Simulation summary

1. MnFePt6 (space group P4/mmm): MACE-MPA-0 (machine-learned potential) (remark: without LO-TO splitting) maximum zone-center phonon frequency (no LO-TO splitting) 210 cm⁻¹
2. TaNbP2 (space group Imm2): DFT (PBE) ΔEf -1.01 eV/atom
3. PtSnMoS₆ (platinum tin molybdenum sulfide) (space group P3m1): rev-vdW-DF2 average volume per atom 19.8 Å3/atom
4. Mg2CrP2O9 (space group Iba2): PBE+U average volume per atom 13.3 Å3/atom
5. CsPbBr₂I (space group P4/mmm), P4/mmm order: DFT (PBEsol) average volume per atom 43.1 Å3/atom
6. ordered GaAs₀.₅Sb₀.₅ (space group P3m1), +2% biaxial strain in the (0001) plane: rSCAN calculated band gap 0.00 eV [experiment: unstrained GaAs0.5Sb0.5 (alloy, F-43m): band gap 0.81 eV]
7. Nb₂TiVO₈ (niobium titanium vanadium oxide) (space group Cm), -2.4% biaxial strain in the (001) plane: DFT (PBE) magnetization M 0.17 μ_B/atom
8. Mg (space group Fm-3m): PBE+SOC bulk modulus B 36 GPa [experiment: Mg (hcp, P63/mmc): bulk modulus 34.1 GPa]
9. Li-Co-Pb compound Li₆CoPb₂ (space group P-62m): PET-OMat-S (machine-learned potential) bulk modulus B 33 GPa
10. InGaPAs (space group R3m), -0.75% biaxial strain in the (0001) plane: PBE0@PBE calculated band gap 1.49 eV
11. Ta-Co-Cu compound TaCoCu (space group Cmcm): EAM (force field) lowest zone-center optical phonon frequency (negative if imaginary) 56.23 cm⁻¹
12. Bi₂SbAsSe₃Te₃, atomically thin sheet, -2% biaxial strain in its plane: DFT (PBE) (remark: doubtful) E_vac − E_CBM 4.43 eV
13. Rb₂MnF₆ (rubidium manganese fluoride) (space group Fm-3m), +1.6% biaxial strain in the (111) plane: r2SCAN meta-GGA magnetization M 0.33 μ_B/atom
14. PbSiBi₂ (space group R3m), on the lattice of PbSiSb2: rev-vdW-DF2 average nearest-neighbor distance 2.812 angstrom, average distance from the Bi site to its first coordination shell 2.718 angstrom
15. K3VO4 (space group I-42m), at 4 GPa: GLLB-SC calculated minimum direct band gap 5.894 eV
16. GaVO₄ (gallium vanadium oxide) (space group Cmmm): vdW-DF-C09 ΔEf -2.29 eV/atom